Calculated properties

compound; space group; case; functional; result; expt.
TiTa4Fe5; P4/mmm; -; DFT (PBEsol); "mean density of states in a window of roughly ±0.2 eV centred on E_F 0.764 states/eV per atom; degree of spin polarisation around E_F 69.24 %; isotropic shear modulus μ (Hill approximation) 76.65 GPa; VRH-averaged elastic modulus E 207.2 GPa; elastic stiffness constant C11 341.5 GPa; elastic stiffness constant C12 175.6 GPa"; -
AgScBa2O4; P4/mmm, tetragonal; -; SevenNet-0 (machine-learned potential); V/N 18.6 A^3/atom; -
GaIn3P2As2; Amm2, orthorhombic; -; hybrid DFT (HSE06); calculated energy gap 0.80 eV; -
Al5P2As3; I-4m2; -; DFT (PBEsol); V/N 21.9 A^3/atom; -
HfSe2; Pca21, orthorhombic; -; MACE-MPA-0+D3(BJ) (machine-learned potential); V/N 22.0 A^3/atom; -
AlNiRu2; Fm-3m, cubic; +1% biaxial strain parallel to (001), zero out-of-plane strain; DFT-LDA; "mean density of states in a window of roughly ±0.2 eV centred on E_F 1.173 states/eV per atom; ⟨v_F⟩ 2.682 10⁵ m/s"; -
Lu4BiSbS4; P4/mmm; on the lattice of Gd4BiSbS4; hybrid DFT (HSE06); calculated energy gap 0.00 eV; -
CdSn2O3; Pmn21, orthorhombic; in the unit cell of Sn2MgO3; r2SCAN+D3(BJ); electron band mass 0.31 mₑ; -
Rh2BaS6; P-31m, trigonal; -; DFT (PBEsol); mean density of states in a window of roughly ±0.2 eV centred on E_F 0.485 states/eV per atom; -
C5FeO5; C2/c, monoclinic; pressurized to 6 GPa; r2SCAN+D3(BJ); electron band mass 3.59 mₑ; -
SnGe6Se3Te4; R3m, rhombohedral; +1.5% (0001) biaxial strain; SCAN+rVV10; calculated minimum direct energy gap 0.441 eV; -
CH3GeNO; Pnma, orthorhombic; -; rVV10; V/N 12.5 A^3/atom; -
Pd2USi2; I4/mmm, tetragonal; -; AM05+SOC; "mean density of states in a window of roughly ±0.4 eV centred on E_F 1.377 states/eV per atom; maximum site-projected spin moment 1.546 μB; highest atom-resolved orbital moment m_L in absolute value 2.423 μB"; ordered moment 2 μB (ThCr2Si2 type, for U)
Ni2Cu4Al; R3m; -; DFT-LDA; "mean density of states in a window of roughly ±0.2 eV centred on E_F 0.641 states/eV per atom; maximum site-projected spin moment 0.220 μB"; -
Ti3Co2Ni; C2/c; -1.5% uniaxial strain along [001]; DFT (r2SCAN); "maximum distance from Ni to its first-shell neighbors 2.955 Å; mean lateral strain ε_lat 0.511 %"; -
AlCu4Co2; C2/m, monoclinic; -3% (001) biaxial strain; DFT (r2SCAN); net magnetic moment μ 0.40 Bohr magnetons per atom; -